DFT results

Formula & Symmetry & Functional & Remark & Calculated band gap E$_{g}$ [eV] & experiment \\
\hline
lithium cobalt manganese oxide (Li$_{4}$CoMn$_{3}$O$_{8}$) & C2/m, monoclinic & hybrid DFT (HSE06) & - & 1.72 & - \\
bismuth nickel selenide (BiNiSe) & Pmn2$_{1}$, orthorhombic & hybrid DFT (HSE06) & - & 0.00 & - \\
cubic ZrO$_{2}$ & - & hybrid DFT (HSE06) & - & 4.98 & band gap = 5.8 eV (cubic fluorite, indirect) \\
Cs$_{4}$NaAu$_{3}$ intermetallic & Pmm2, orthorhombic & hybrid DFT (HSE06) & - & 0.00 & - \\
RbAg2VS4 & Ama2 & r2SCAN+rVV10 & - & 1.10 & - \\
Zr$_{2}$CrZn$_{16}$ intermetallic & R3m, rhombohedral & DFT (r2SCAN) & - & 0.00 & - \\
Pr$_{6}$N$_{3}$S$_{4}$Cl & Pnma, orthorhombic & DFT (r2SCAN) & 4f levels left out & 1.39 & - \\
TiNi$_{14}$Zn intermetallic & P4/mmm, tetragonal & DFT (r2SCAN) & - & 0.00 & - \\
rubidium strontium neptunium oxide (Rb$_{3}$SrNp$_{2}$O$_{9}$) & P$\bar{3}$m1, trigonal & hybrid DFT (HSE06) & - & 2.38 & - \\
C$_{13}$H$_{11}$Cl$_{2}$NO$_{2}$S & P$\bar{1}$, triclinic & hybrid DFT (HSE06) & - & 4.27 & - \\
CaFe4As3 & Pnma & DFT (r2SCAN) & - & 0.00 & - \\
palladium titanium germanide (Pd$_{2}$TiGe) & I4/mmm, tetragonal & hybrid DFT (HSE06) & - & 0.00 & - \\
gold tin telluride (AuSnTe) & Pmn2$_{1}$, orthorhombic & hybrid DFT (HSE06) & - & 0.00 & - \\
rubidium thallium iodide (Rb$_{3}$TlI$_{4}$) & I4/mmm, tetragonal & r2SCAN+rVV10 & - & 3.44 & - \\
actinium palladium oxide (Ac$_{3}$PdO$_{6}$) & P$\bar{1}$, triclinic & hybrid DFT (HSE06) & - & 1.38 & - \\
KNaIn2Br8 & I-4m2 & hybrid DFT (HSE06) & - & 4.01 & - \\